Ba3SrTaNbSe9 (P3m1) was studied in MACE-MPA-0 (machine-learned potential) (remark: without LO-TO splitting), where its top optical phonon equals 252 cm-1.

Within GGA-PBEsol, Al4BSb5 (Imm2) (remark: without LO-TO splitting) is found to have a top optical phonon of 528 cm-1.

GaAl3N3As (Pm) (under uniaxial strain of +1.6% in the [100] direction) was studied in GGA-PBEsol (remark: without LO-TO splitting), where its top optical phonon equals 696 cm-1.

Within r²SCAN, Ga2Al5As7 (R3m) (remark: without LO-TO splitting) is found to have a top optical phonon of 392 cm-1.

Within PET-MAD-S 1.6 (machine-learned potential), YRhC2 (Amm2) (under uniaxial strain of -2% in the [010] direction) (remark: without LO-TO splitting) is found to have a top optical phonon of 1442 cm-1.

CsMgBr3 (P63/mmc) was studied in GGA-PBEsol (remark: without LO-TO splitting), where its top optical phonon equals 329 cm-1.

Within HSE, Bi2AsN (P4/mmm) (cell parameters taken from Y2AsN) (remark: without LO-TO splitting) is found to have a top optical phonon of 176 cm-1.

Within PET-OMat-S (machine-learned potential), Lu4SnC2Bi (P-6m2) (remark: without LO-TO splitting) is found to have a top optical phonon of 473 cm-1.